{"compound": "rubidium potassium zinc oxide RbKZnO2", "space_group": "No. 107", "method": "r²SCAN", "D_calc [g/cm³]": 3.397, "average nearest-neighbor distance [Å]": 2.148, "cell parameter a [Å]": 4.019, "lattice constant c [Å]": 13.43, "Zn-site bond length averaged over the 2 nearest neighbours [Å]": 1.752}
{"compound": "CsRb3H4Se4", "space_group": "No. 1", "method": "PBEsol", "D_calc [g/cm³]": 3.352, "average nearest-neighbor distance [Å]": 2.031, "cell parameter a [Å]": 7.139, "lattice constant b [Å]": 7.141, "lattice constant c [Å]": 7.624, "average distance from Cs to its 10 nearest neighbors [Å]": 3.483}
{"compound": "Zn8PdPt", "space_group": "P4/m", "method": "r²SCAN", "D_calc [g/cm³]": 9.831, "average nearest-neighbor distance [Å]": 2.688, "cell parameter a [Å]": 6.056, "lattice constant c [Å]": 3.797, "Zn-site bond length averaged over the 12 nearest neighbours [Å]": 2.702}
{"compound": "Ti3MoRu2", "space_group": "Cmmm", "method": "r²SCAN", "D_calc [g/cm³]": 8.259, "average nearest-neighbor distance [Å]": 2.655, "cell parameter a [Å]": 4.383, "lattice constant b [Å]": 13.21, "lattice constant c [Å]": 3.067, "average first-shell bond length around the Ti site [Å]": 2.765}
{"compound": "Ga2SnSiSe2", "space_group": "No. 160", "method": "rVV10", "D_calc [g/cm³]": 4.561, "average nearest-neighbor distance [Å]": 2.520, "cell parameter a [Å]": 4.059, "lattice constant c [Å]": 34.00, "Si-site bond length averaged over the 4 nearest neighbours [Å]": 2.512}
{"compound": "indium gallium aluminum arsenide In2GaAlAs4", "space_group": "No. 115", "method": "r²SCAN", "D_calc [g/cm³]": 5.095, "average nearest-neighbor distance [Å]": 2.515, "cell parameter a [Å]": 4.163, "lattice constant c [Å]": 11.78, "As-site bond length averaged over the 4 nearest neighbours [Å]": 2.551}
{"compound": "Nb-W-Rh-Al compound NbWRhAl", "space_group": "No. 99", "method": "r²SCAN", "D_calc [g/cm³]": 10.88, "average nearest-neighbor distance [Å]": 2.689, "cell parameter a [Å]": 3.192, "lattice constant c [Å]": 6.090, "W-site bond length averaged over the 13 nearest neighbours [Å]": 2.876}
{"compound": "Zr3C2As", "space_group": "No. 194", "method": "r²SCAN", "D_calc [g/cm³]": 6.737, "average nearest-neighbor distance [Å]": 2.406, "cell parameter a [Å]": 3.437, "lattice constant c [Å]": 17.95, "average first-shell bond length around the Zr site [Å]": 2.368}
{"compound": "Ti-Nb-Zn compound Ti2NbZn", "space_group": "No. 225", "method": "r²SCAN", "D_calc [g/cm³]": 6.500, "average nearest-neighbor distance [Å]": 2.762, "cell parameter a [Å]": 6.379, "Zn-site bond length averaged over the 8 nearest neighbours [Å]": 2.762}
{"compound": "sodium potassium telluride NaKTe", "space_group": "No. 189", "method": "PBEsol", "D_calc [g/cm³]": 2.941, "average nearest-neighbor distance [Å]": 3.382, "cell parameter a [Å]": 8.732, "lattice constant c [Å]": 4.866, "K-site bond length averaged over the 12 nearest neighbours [Å]": 3.707}
{"compound": "ilmenite-type ZnSiO3", "method": "r²SCAN", "D_calc [g/cm³]": 5.241, "average nearest-neighbor distance [Å]": 1.811, "cell parameter a [Å]": 4.748, "lattice constant c [Å]": 13.77, "Si-site bond length averaged over the 6 nearest neighbours [Å]": 1.791, "measured": "density 5.253 g/cm³ (ilmenite, X-ray density, powder X-ray diffraction), a = 4.746, c = 13.757 Å (ilmenite)"}
{"compound": "Ag3NbS2Te2", "space_group": "C2", "method": "PBEsol", "D_calc [g/cm³]": 6.072, "average nearest-neighbor distance [Å]": 2.437, "cell parameter a [Å]": 12.91, "lattice constant b [Å]": 5.863, "lattice constant c [Å]": 5.975, "conventional unit-cell parameter β [deg]": 117.2}
{"compound": "lanthanum aluminum hydride LaAlH6", "space_group": "No. 225", "method": "HSE06", "D_calc [g/cm³]": 2.239, "average nearest-neighbor distance [Å]": 1.791, "cell parameter a [Å]": 7.989, "average first-shell bond length around the H site [Å]": 1.722}
{"compound": "calcium gold phosphide Ca2AuP", "space_group": "No. 225", "method": "r²SCAN", "D_calc [g/cm³]": 5.639, "average nearest-neighbor distance [Å]": 3.089, "cell parameter a [Å]": 7.133, "Ca-site bond length averaged over the 8 nearest neighbours [Å]": 3.089}
{"compound": "chromium sulfide Cr2S3", "space_group": "No. 167", "method": "r²SCAN", "D_calc [g/cm³]": 3.886, "average nearest-neighbor distance [Å]": 2.389, "cell parameter a [Å]": 6.037, "lattice constant c [Å]": 16.26, "S-site bond length averaged over the 4 nearest neighbours [Å]": 2.407, "measured": "Cr2S3 (rhombohedral, R-3): density 3.77 g/cm³"}
{"compound": "hafnium zirconium tin oxide HfZrSn2O8", "space_group": "No. 71", "method": "r²SCAN", "D_calc [g/cm³]": 7.067, "average nearest-neighbor distance [Å]": 2.072, "cell parameter a [Å]": 6.420, "lattice constant b [Å]": 6.788, "lattice constant c [Å]": 6.848, "average distance from Hf to its 6 nearest neighbors [Å]": 2.084}
{"compound": "Al2SnGeSe3S", "space_group": "Cm", "method": "r²SCAN", "D_calc [g/cm³]": 4.400, "average nearest-neighbor distance [Å]": 2.482, "cell parameter a [Å]": 11.06, "lattice constant b [Å]": 6.167, "lattice constant c [Å]": 7.901, "conventional unit-cell parameter β [deg]": 133.9}
{"compound": "IrGe2", "space_group": "Pnnm", "method": "r²SCAN", "D_calc [g/cm³]": 10.90, "average nearest-neighbor distance [Å]": 2.493, "cell parameter a [Å]": 5.868, "lattice constant b [Å]": 6.037, "lattice constant c [Å]": 2.903, "Ir-site bond length averaged over the 6 nearest neighbours [Å]": 2.500}
{"compound": "In-Cu compound InCu", "space_group": "No. 194", "method": "r²SCAN", "D_calc [g/cm³]": 7.957, "average nearest-neighbor distance [Å]": 2.578, "cell parameter a [Å]": 4.193, "lattice constant c [Å]": 4.889, "In-site bond length averaged over the 6 nearest neighbours [Å]": 2.712}
{"compound": "PdAu2AgIn", "space_group": "P3m1", "method": "r²SCAN", "D_calc [g/cm³]": 12.27, "average nearest-neighbor distance [Å]": 2.742, "cell parameter a [Å]": 4.483, "lattice constant c [Å]": 5.625, "Pd-site bond length averaged over the 11 nearest neighbours [Å]": 2.884}
{"compound": "Li4IClBr2", "space_group": "No. 82", "method": "r²SCAN", "D_calc [g/cm³]": 2.838, "average nearest-neighbor distance [Å]": 2.480, "cell parameter a [Å]": 5.919, "lattice constant c [Å]": 11.69, "average distance from Cl to its 4 nearest neighbors [Å]": 2.403, "average distance from I to its 4 nearest neighbors [Å]": 2.736}
{"compound": "SrSbAs2", "space_group": "No. 12", "method": "r²SCAN", "D_calc [g/cm³]": 5.207, "average nearest-neighbor distance [Å]": 2.677, "cell parameter a [Å]": 12.48, "lattice constant b [Å]": 8.131, "lattice constant c [Å]": 4.895, "conventional unit-cell parameter β [deg]": 112.7}
{"compound": "Mg4Si3GeN8", "space_group": "No. 1", "method": "r²SCAN", "D_calc [g/cm³]": 3.495, "average nearest-neighbor distance [Å]": 1.830, "cell parameter a [Å]": 5.029, "lattice constant b [Å]": 5.327, "lattice constant c [Å]": 6.493, "average distance from Si to its 4 nearest neighbors [Å]": 1.751}
{"compound": "tantalum vanadium selenide TaV5Se4", "space_group": "No. 65", "method": "r2SCAN+rVV10", "D_calc [g/cm³]": 7.389, "average nearest-neighbor distance [Å]": 2.551, "cell parameter a [Å]": 4.518, "lattice constant b [Å]": 16.55, "lattice constant c [Å]": 4.517, "average distance from Ta to its 10 nearest neighbors [Å]": 2.702}